Q: What does DFT-LDA give for the (110) surface of RuIr5 (space group P4/mmm) (3.8 Å film)?
A: The work function is 5.64 eV.

Task: estimate the r²SCAN result for a (010) slab of Ru<sub>5</sub>Pt<sub>2</sub> (space group Immm, #71) (thickness t = 3.8 Å).
Answer: work function 5.08 eV